With PBE+D3(BJ), we obtain for ordered SiSe₁.₅S₀.₅ in P1 an energy of mixing ΔE_mix (reference states: SiSe₂ and SiS₂, both in space group C2/c) of 3.675 meV/atom.